First-principles data

According to DFT-r2SCAN, rubidium lithium molybdate [#9] has a net spin moment of 0.00 μ_B/atom.